DFT results

[r2SCAN+rVV10] Co2PdNi3 [C2/m], (100) surface, 8.2 Å film (remark: doubtful: it includes the strain energy of another functional's geometry): specific surface energy = 2.25 J m-2
[MS-B86bl] (11-20) ordered InP0.5As0.5 surface [P-6m2, no. 187], 9.7-Å-thick slab: WF = 5.00 eV
[r2SCAN+rVV10] RuCo5Ni4 [Pm, no. 6], Mn substituting for Co (Mn_Co) (site 3 of 5), Mn doping level: 20%: density of states within about 0.4 eV of the Fermi energy = 0.857 states/eV per atom, spin polarisation near the Fermi level = -42.26 %, total spin magnetic moment of the cell = 14.33 Bohr magnetons, maximum local spin moment = 3.467 Bohr magnetons
[DFT-r2SCAN] TiNbCo5Al [P4/mmm, no. 123], neutral Ti monovacancy (V_Ti), 32-atom host supercell, chemical potentials taken from the elemental phases: formation energy E_f = 2.66 eV
[DFT-PBEsol] ordered YIn0.5Al0.5N2 [Pm, no. 6], neutral Al monovacancy (V_Al), supercell size: 32 atoms (remark: doubtful): computed max. energy gap near E_F = 0.774 eV
[DFT-r2SCAN] ordered ZnS0.5Te0.5 [Cm, no. 8], neutral Zn monovacancy (V_Zn) (site 5 of 6), supercell size: 36 atoms (remark: doubtful: the moment doesn't fit the electron count, so bands are partly filled on this k-mesh): total spin magnetic moment of the cell = 0.747 Bohr magnetons, maximum local spin moment = 0.070 Bohr magnetons
[r2SCAN+SOC] Hf3NbCN2 [I4mm], (100) surface, 9.0 Å film: WF = 2.98 eV
[DFT-HSE06] HfNi2Ru4Zn [Amm2, no. 38]: cell volume per atom = 13.6 Å³/atom
[rVV10] 6R-tantalum(IV) sulfide [R3m, no. 160], Pt substituting for Ta (Pt_Ta) (site 1 of 2), on 1 of 8 sublattice sites: energy of substitution = 2.84 eV
[DFT-HSE06] NbMo7 [P4/mmm, no. 123]: density of states within about 0.4 eV of the Fermi energy = 0.401 states/eV per atom
[DFT-r2SCAN] (001) FeZn2 surface [Cmcm, no. 63], 10.5-Å-thick slab: net spin moment = 0.89 Bohr magnetons per atom
[DFT-HSE06] V10CuAu [C2/m, no. 12]: formation energy = -0.01 eV/atom
[DFT-HSE06] ordered In0.1Ga0.5Al0.4P0.6Sb0.4 [C2, no. 5]: formation energy = -0.38 eV/atom
[DFT-HSE06] Sr2AuSb [Fm-3m, no. 225]: cell volume per atom = 30.8 Å³/atom
[DFT-HSE06] (11-20) ordered Cd0.8Hg0.2Se surface [R3m, no. 160], 4.3-Å-thick slab: ionization potential (IP) = 6.19 eV
[HISS] (010) CsTlCu2Cl4 surface [I222, no. 23], 7.9-Å-thick slab: EA = 2.27 eV
[HISS+SOC] ScZnIn2, (001)-oriented slab, ~7 Å thick ({0001} of the parent hexagonal lattice), outermost In replaced by Ga: density of states within about 0.2 eV of the Fermi energy = 0.462 states/eV per atom
[SCAN+rVV10] Rb2SrSnTe4 [I-42m, no. 121] (remark: doubtful: it includes the strain energy of another functional's geometry): formation energy = -1.04 eV/atom
[DFT-HSE06] YbRu2Si2, (100)-oriented slab, ~8 Å thick: density of states within about 0.2 eV of the Fermi energy = 0.338 states/eV per atom
[DFT-PBEsol] (010) Ba2Al surface [C2/m, no. 12], 6.8-Å-thick slab: WF = 2.31 eV
[DFT-HSE06] Nb6RuAu [Pm-3, no. 200], neutral Nb monovacancy (V_Nb), 32-atom host supercell, chemical potentials taken from the elemental phases (remark: doubtful: it includes the strain energy of another functional's geometry): formation energy E_f = 3.34 eV
[DFT-HSE06] PtIn2, (101)-oriented slab, about 11 Å thick, with gallium in place of the outermost indium: WF = 4.40 eV
[vdW-DF2] (110) YHfIr2 surface [P4/mmm, no. 123], 4.5-Å-thick slab: computed bandgap = 0.00 eV
[DFT-HSE06] Ba2Ta2O7 [Cmcm, no. 63], Cs substituting for Ba (Cs_Ba) (12-fold site), on 1 of 8 sublattice sites (remark: doubtful: it includes the strain energy of another functional's geometry): energy of substitution = 6.84 eV